Simulation summary

| compound | symmetry | method | average distance from the P site to its 4 nearest neighbors [angstrom] |
|---|---|---|---|
| In7GaAs4P4 | Pm | r2SCAN | 2.549 |
| GaAlP2 | Cm | r2SCAN | 2.366 |